Computed values

- BiSbP2S2 (space group P1): N12-SX computed electronic band gap 1.51 eV